| compound | symmetry | case | functional | workfunction [eV] |
|---|---|---|---|---|
| W3Re | Fm-3m | (331) surface | r²SCAN | 4.54 |
| Fe₂Co₁₃(100) slab | C2/m | - | r²SCAN | 4.28 |
| Zr₃IrN(011) slab | Cmcm | - | r²SCAN | 3.60 |
| Li3Sr2Ge5 | Ibam | (101) surface | r²SCAN | 3.51 |